Simulation summary

1. tetragonal NSc2 (I41/amd, tetragonal): r2SCAN-L (remark: doubtful: it includes the strain energy of another functional's geometry) formation energy -1.36 eV per atom
2. orthorhombic Fe2GdMn2Si4Y (C222, orthorhombic): DFT-PBEsol volume 14.9 Å³ per atom
3. ZrSiO4 (I41/amd), +2% biaxial strain in the (110) plane: DFT-PBEsol energy relative to the unstrained cell 8.106 meV/atom, mean in-plane stress, positive in tension 6.075 GPa
4. Rb2HfBr6 (Fm-3m), on the lattice of Rb2HfCl6: AM05 computed smallest direct gap 3.014 eV